First-principles data

| Compound | Case | Functional | Remark | Result |
|---|---|---|---|---|
| near-interface O vacancy in SiO₂/Ge(001) | layer: amorphous SiO₂, distance from interface 2: 5.3 Å, bonded atoms: 2 Si | HSE06 hybrid DFT | one site in one model; one charge is only metastable; this method missed its lab check | transition level above valence band of Ge (+2/+1) -0.68 eV; transition level below conduction band of Ge (+2/+1) 1.34 eV; transition level above valence band of amorphous SiO2 (+2/+1) 2.93 eV; transition level below conduction band of amorphous SiO2 (+2/+1) 4.54 eV; transition level above valence band of Ge (+2/0) -1.83 eV; transition level below conduction band of Ge (+2/0) 2.50 eV |
| interstitial hydrogen near the interface between GeO₂ and Ge(001) | 5.0 Å inside a-GeO₂ from interface 1, O coordination number 1 (q = +1) and 1 (q = -1) | HSE06 hybrid DFT | one site in one model; includes a wider rearrangement of the stack; the H stays a proton, with its electrons on the stack's own atoms; not converged with the cell's size; its depth differs with its charge; this method missed its lab check | transition level above valence band of Ge (+1/-1) 0.41 eV; transition level below conduction band of Ge (+1/-1) 0.26 eV; transition level above valence band of amorphous GeO2 (+1/-1) 3.81 eV; transition level below conduction band of amorphous GeO2 (+1/-1) 1.37 eV |
| V_Ge near the pseudomorphic Ge/Si(001) interface | 0.7 Å into the Ge from interface 1, at a site bonded to 2 Ge + 2 Si | TASK | one site in one model; one charge is only metastable; the same calculation in HSE06 missed its lab check | transition level above valence band of Ge (0/-1) -0.10 eV |